Task: estimate the DD-PBE0 on HSE06 geometries result for a C–K defect pair (C_O–K_i) in alpha-quartz silica (charge 0, spin 1/2, about C1 symmetry, nucleus: K with 8 O at 2.48 to 3.01 Å, part of the defect, 4.96 Å from the atom with the most spin) (remark: the sign means little, as η is near 1).
Answer: ³⁹K nuclear quadrupole coupling constant (NQCC), eQV_zz/h 4.45 MHz

Q: What does r2SCAN on HSE06 geometries give for K on Zn's site in wurtzite ZnO (charge 0, spin 1/2, about Cs symmetry, nucleus: K with 5 O at 2.39 to 3.16 Å, part of the defect, 2.39 Å from the atom with the most spin)?
A: The ³⁹K nuclear quadrupole coupling constant (NQCC), eQV_zz/h is 0.47 MHz and the Voronoi atomic spin population ρ is 0.011 electrons.